Calculated properties

AgSnSb [No. 216], +1.5% [001] uniaxial strain; vdW-DF2; energy relative to the unstrained cell 0.749 meV/atom; uniaxial stress, positive in tension 0.593 GPa